First-principles data

Compound	Space group	System	Functional	Remark	⁹¹Zr Fermi contact term A_iso [MHz]
monoclinic ZrO2	-	As_O defect, charge 0, spin 1/2, on the O site with 3 Zr at a mean 2.09 Å, about C1 symmetry, nucleus: Zr with 6 O at 2.07 to 2.29 Å and 1 As at 2.53 Å, 2.53 Å from the atom with the most spin	HSE06	this charge is never the stable one; the isotropic part is numerically unsure by about 3 MHz; the isotropic part lacks core polarization	-52.5
hafnium zirconium oxide (HfZrO4)	Pc	C_O-V_O complex, polar orthorhombic phase, Hf and Zr in alternate (001) planes, charge +3, spin 1/2, on the O site with 1 Hf and 2 Zr at a mean 2.11 Å and the O site with 2 Hf and 1 Zr at a mean 2.11 Å, about C1 symmetry, nucleus: Zr with 7 O at 2.09 to 2.29 Å, 3.18 Å from the atom with the most spin	DD-PBE0 on HSE06 geometries	the isotropic part is numerically unsure by about 3 MHz; the isotropic part lacks core polarization	-22.7